{"formula": "Ca3AlO4F", "sg": "I4/mcm", "xc": "r²SCAN+D3(BJ)-ATM", "conduction-band effective mass [m0]": 0.51}